DFT results

## Hf$_{3}$SiO$_{8}$ in Immm, uniaxial [010] strain of +1.6%
DFT (PBEsol) results
strain energy: 3.666 meV atom⁻¹
longitudinal stress in uniaxial tension (+) or compression (−): 6.723 GPa

## 24R-silicon carbide in R3m, (0001) in-plane biaxial strain of +3%
MACE-MPA-0 (machine-learned potential) results
strain energy: 32.40 meV atom⁻¹
avg. in-plane stress (+ = tension): 15.49 GPa

## Ti4PtNi3Si4 in Pm, +2.4% biaxial strain in the (001) plane, other dimensions held
DFT (PBEsol) results
strain energy: 19.48 meV atom⁻¹
avg. in-plane stress (+ = tension): 9.260 GPa

## indium gallium aluminum arsenide (In$_{2}$GaAlAs$_{4}$) in R3m, uniaxial [0001] strain of -0.75%
DFT (LDA) results
strain energy: 0.507 meV atom⁻¹
longitudinal stress in uniaxial tension (+) or compression (−): -0.837 GPa

## Cu3Au-type PdAu$_{3}$, +3% strain along [001], no Poisson relaxation
DFT (PBEsol) results
strain energy: 8.954 meV atom⁻¹
longitudinal stress in uniaxial tension (+) or compression (−): 5.667 GPa

## copper indium gallium selenide (Cu$_{3}$In$_{2}$GaSe$_{6}$) in P$\bar{4}$m2, (001) in-plane biaxial strain of -0.5%
SevenNet-0 (machine-learned potential) results
strain energy: 0.210 meV atom⁻¹
avg. in-plane stress (+ = tension): -0.273 GPa

## zirconium tantalum tungsten carbide (ZrTa$_{2}$WC$_{4}$) in Cmmm, (010) in-plane biaxial strain of +2%
PET-OMat-S (machine-learned potential) results
strain energy: 18.86 meV atom⁻¹
avg. in-plane stress (+ = tension): 12.68 GPa

## La$_{4}$AgAuCu$_{2}$Se$_{8}$ in P2, uniaxial [010] strain of -1.5%
DFT (PBEsol) results
strain energy: 0.693 meV atom⁻¹
longitudinal stress in uniaxial tension (+) or compression (−): -0.617 GPa

## AlN in F-43m, +2.25% biaxial strain in the (111) plane
MEAM (force field) results
strain energy: 11.72 meV atom⁻¹
avg. in-plane stress (+ = tension): 7.762 GPa

## Bi$_{3}$Sb$_{3}$SeS$_{2}$Te$_{6}$, nanosheet, in-plane strain: +0.8%, biaxial
PET-OMAD-S+D3(BJ) (machine-learned potential) results
strain energy: 0.707 meV atom⁻¹
average in-plane stress (tensile positive): 0.468 N/m

## cadmium zinc oxide (CdZnO$_{2}$) in P3m1, uniaxial [0001] strain of +2%
DFT (PBEsol) results
strain energy: 2.055 meV atom⁻¹
longitudinal stress in uniaxial tension (+) or compression (−): 2.571 GPa

## indium gallium aluminum arsenide (InGa$_{2}$Al$_{2}$As$_{5}$) in I$\bar{4}$m2, +3% biaxial strain parallel to (001), zero out-of-plane strain
DFT (PBEsol) results
strain energy: 18.11 meV atom⁻¹
avg. in-plane stress (+ = tension): 3.982 GPa

## M'-type yttrium tantalate, +2.4% biaxial strain parallel to (010), zero out-of-plane strain
PET-OMAD-S (machine-learned potential) results
strain energy: 17.63 meV atom⁻¹
avg. in-plane stress (+ = tension): 9.195 GPa

## CaZnFe4O8 in R3m, -4.5% uniaxial strain along [1-100]
SevenNet-0 (machine-learned potential) results
strain energy: 11.70 meV atom⁻¹
longitudinal stress in uniaxial tension (+) or compression (−): -6.908 GPa

## zirconium titanium silicide (ZrTiSi$_{2}$) in P2$_{1}$/m, +1% biaxial strain parallel to (100), zero out-of-plane strain
PET-OMat-S (machine-learned potential) results
strain energy: 3.336 meV atom⁻¹
avg. in-plane stress (+ = tension): 3.173 GPa

## Ba1 Hf2 O6 Sr1 in P4/mmm, no. 123, ε_biax = +0.8% in the (110) plane
DFT (PBEsol) results
strain energy: 1.736 meV atom⁻¹
avg. in-plane stress (+ = tension): 2.669 GPa

## KLaZr2O6 in Pmma, +1.5% biaxial strain in the (001) plane, other dimensions held
CHGNet 0.3.0 (machine-learned potential) results
strain energy: 5.804 meV atom⁻¹
avg. in-plane stress (+ = tension): 4.196 GPa

## titanium tantalum carbide (Ti$_{3}$Ta$_{5}$C$_{4}$) in P3m1, uniaxial [0001] strain of -1.5%
DFT (r2SCAN) results
strain energy: 3.740 meV atom⁻¹
longitudinal stress in uniaxial tension (+) or compression (−): -5.942 GPa

## YNbO$_{4}$ (yttrium niobate) in P2$_{1}$/c, (001) in-plane biaxial strain of +1.2%
MACE-MPA-0 (machine-learned potential) results
strain energy: 3.251 meV atom⁻¹
avg. in-plane stress (+ = tension): 3.150 GPa

## Zn2InGaO5 in P63/mmc, +4.5% biaxial strain in the (0001) plane
SevenNet-l3i5 (machine-learned potential) results
strain energy: 31.30 meV atom⁻¹
avg. in-plane stress (+ = tension): 8.313 GPa

## Ga2AlP3 in I-4m2, -1.6% biaxial strain in the (001) plane
PET-MAD-S 1.6 (machine-learned potential) results
strain energy: 4.237 meV atom⁻¹
avg. in-plane stress (+ = tension): -2.129 GPa

## tungsten molybdenum oxide (WMoO$_{6}$) in P4mm, uniaxial [100] strain of -0.8%
BLYP results
strain energy: 0.595 meV atom⁻¹
longitudinal stress in uniaxial tension (+) or compression (−): -1.575 GPa

## In3AlAs4 in Cm, -2% uniaxial strain along [100]
DFT (PBE) results
strain energy: 3.118 meV atom⁻¹
longitudinal stress in uniaxial tension (+) or compression (−): -1.714 GPa

## Ga$_{4}$SeS$_{3}$ in P3m1, (0001) in-plane biaxial strain of -1.6%
r²SCAN+D3(BJ) results
strain energy: 5.558 meV atom⁻¹
avg. in-plane stress (+ = tension): -2.450 GPa

## ferroelectric orthorhombic zirconia, (001) in-plane biaxial strain of -3%
CHGNet 0.3.0 (machine-learned potential) results
strain energy: 21.95 meV atom⁻¹
avg. in-plane stress (+ = tension): -10.44 GPa

## HfTa2C3 in Immm, +2.25% biaxial strain in the (001) plane, other dimensions held
SevenNet-l3i5 (machine-learned potential) results
strain energy: 24.26 meV atom⁻¹
avg. in-plane stress (+ = tension): 14.22 GPa

## WSSe, nanosheet, in-plane strain: -1%, biaxial
DFT (PBE) results
strain energy: 3.131 meV atom⁻¹
average in-plane stress (tensile positive): -1.641 N/m

## titanium germanide (Ti$_{5}$Ge$_{3}$) in P6$_{3}$/mcm, uniaxial [0001] strain of +3%
SevenNet-0 (machine-learned potential) results
strain energy: 6.244 meV atom⁻¹
longitudinal stress in uniaxial tension (+) or compression (−): 4.090 GPa

## HfSSe in P3m1, applied [0001]–[1$\bar{1}$00] shear of +4.5%
r²SCAN+rVV10 results
strain energy: 1.396 meV atom⁻¹
τ: 0.393 GPa

## Ge$_{9}$Si in I$\bar{4}$m2, applied [100]–[001] shear of +2.25%
DFT (PBEsol) results
strain energy: 2.182 meV atom⁻¹
τ: 1.336 GPa

## ZrTiO$_{4}$ (zirconium titanate) in Cm, uniaxial [010] strain of -1.6%
rigid-ion Morse (force field) results
strain energy: 2.895 meV atom⁻¹
longitudinal stress in uniaxial tension (+) or compression (−): -4.083 GPa

## Bi$_{2}$S$_{3}$ (bismuth sulfide), nanosheet, in-plane strain: +3.6%, biaxial
SevenNet-0 (machine-learned potential) results
strain energy: 17.00 meV atom⁻¹
average in-plane stress (tensile positive): 2.514 N/m